Calculated properties

the study of adsorption in HSE06 (starting from r2SCAN+rVV10's structures) predicts that the (001) facet of BaHgSe2 (#62) has an adsorption energy of O by HSE06 of 1.86 eV, an adsorption energy of S by HSE06 of 0.53 eV and an adsorption energy of O less that of S by HSE06 of 1.33 eV.